DFT results

an O vacancy with added Cl near the interface of amorphous Al2O3 on amorphous InGaZnO4, 0.2 Å into the amorphous InGaZnO4 from interface 1; r2SCAN meta-GGA (remark: one site in one model; a lower structure may be missing; not checked against measurements); passivation reaction energy (negative if exothermic) exchanging atoms with Cl2 molecules (Fermi level at mid-gap of amorphous InGaZnO4): -0.84 eV; passivation reaction energy (negative if exothermic) from HCl, releasing 1/2 H2 (Fermi level at mid-gap of amorphous InGaZnO4): 0.13 eV
an O vacancy with added Cl near the interface of amorphous SiO2 on amorphous InGaZnO4, 2.2 Å into the amorphous InGaZnO4 from interface 1; r2SCAN meta-GGA (remark: one site in one model; a lower structure may be missing; not checked against measurements); passivation reaction energy (negative if exothermic) exchanging atoms with Cl2 molecules (Fermi level at mid-gap of amorphous InGaZnO4): -1.88 eV; passivation reaction energy (negative if exothermic) from HCl, releasing 1/2 H2 (Fermi level at mid-gap of amorphous InGaZnO4): -0.91 eV
an O vacancy with added Cl near the interface of amorphous Al2O3 on bixbyite In2O3(001), 0.0 Å into the bixbyite In2O3 from interface 1; HISS (remark: one site in one model; includes a wider rearrangement of the stack; not checked against measurements); passivation reaction energy (negative if exothermic) exchanging atoms with Cl2 molecules (Fermi level at mid-gap of bixbyite In2O3): -2.83 eV; passivation reaction energy (negative if exothermic) from HCl, releasing 1/2 H2 (Fermi level at mid-gap of bixbyite In2O3): -1.81 eV
regular Si-Si bond + Cl near the SiO₂/Si(001) interface (model 2), 1.9 Å into the Si from interface 1; HISS (remark: one site in one model; the defect moves or rebonds away from this site; includes a wider rearrangement of the stack; not checked against measurements); passivation reaction energy (negative if exothermic) exchanging atoms with Cl2 molecules (Fermi level at mid-gap of Si): -0.23 eV; passivation reaction energy (negative if exothermic) from HCl, releasing 1/2 H2 (Fermi level at mid-gap of Si): 0.79 eV